Computed values

1. LuBiO₄ [C2/c]: HSE06 minimum distance between any two atoms 2.006 Å
2. Sc₂FeC₂ [C2/m]: r2SCAN minimum distance between any two atoms 1.858 Å
3. Ni₄Zn [R3̄m], (101̄1)-oriented surface, 4.3 Å thin film: r2SCAN (remark: doubtful: the cells may differ in a second way, such as a distortion that only some of them made, so their differences needn't come from the stated change) minimum distance between any two atoms 2.312 Å
4. In₂TeMoO₈ [Cmmm], (010)-oriented surface, 3.5 Å thin film: r2SCAN (remark: doubtful: the cell's symmetry or starting geometry may have kept it from a lower structure) minimum distance between any two atoms 1.905 Å
5. Ni₃AgSn₃ [Cm]: r2SCAN minimum distance between any two atoms 2.530 Å
6. Nb₂S [C2/m]: r2SCAN minimum distance between any two atoms 2.497 Å
7. V [Im-3m], (10-10) surface, 11.1 Å film: r2SCAN (remark: doubtful) minimum distance between any two atoms 2.309 Å
8. Co₆Cu [C2/m]: PBEsol minimum distance between any two atoms 2.420 Å
9. MoIr₅ [C2/m]: r2SCAN minimum distance between any two atoms 2.690 Å
10. Co₅NiAl₆ [P2/m]: r2SCAN minimum distance between any two atoms 2.438 Å
11. In₃Ga₂P₃Sb₂ [Cm]: HSE06 minimum distance between any two atoms 2.391 Å
12. Ga₂Ti₂O₇ [P2₁/c]: HSE06 minimum distance between any two atoms 1.739 Å
13. In5GaSb6 [C2]: r2SCAN minimum distance between any two atoms 2.677 Å
14. Au₃Ag₈ [C2/m]: r2SCAN minimum distance between any two atoms 2.892 Å
15. Cu₂HfSe₃ [C2/m]: HSE06 minimum distance between any two atoms 2.410 Å
16. IrBiP [P21/c]: r2SCAN minimum distance between any two atoms 2.347 Å
17. SrAgCrTe3 [P21/m]: r2SCAN minimum distance between any two atoms 2.746 Å
18. BaCa₄Te₅ [C2/m]: HSE06 minimum distance between any two atoms 3.164 Å
19. La₂PtSn₂ [C2/m]: r2SCAN minimum distance between any two atoms 2.741 Å
20. Cd₂Hg₃STe₄ [Cm]: r2SCAN minimum distance between any two atoms 2.546 Å
21. Cs₂Po₅ [C2/m]: r2SCAN minimum distance between any two atoms 3.079 Å
22. Fe₃In [P6₃/mmc]: r2SCAN (remark: doubtful: two programs disagree under PBEsol) minimum distance between any two atoms 2.464 Å
23. V2Mo5 [C2/m]: r2SCAN minimum distance between any two atoms 2.668 Å
24. Ga₂AlAs₃ [Cc]: HSE06 minimum distance between any two atoms 2.455 Å
25. BaScAuSe₃ [P2₁/m]: HSE06 minimum distance between any two atoms 2.592 Å
26. RbO₂F₂ [C2/m]: PBEsol minimum distance between any two atoms 1.175 Å
27. monoclinic double perovskite Sr₂InNbO₆: HSE06 minimum distance between any two atoms 1.978 Å
28. Pb₄O₂SBr₂ [C2/m]: HSE06 minimum distance between any two atoms 2.243 Å
29. BaH4O2Br2 [C2/c]: HSE06 minimum distance between any two atoms 0.973 Å
30. CsAlTe₂ [C2/c]: HSE06 minimum distance between any two atoms 2.622 Å
31. Ti2Mo6Al [C2/m]: r2SCAN minimum distance between any two atoms 2.567 Å
32. Ga₃BNAs₃ [Cm]: r2SCAN minimum distance between any two atoms 1.531 Å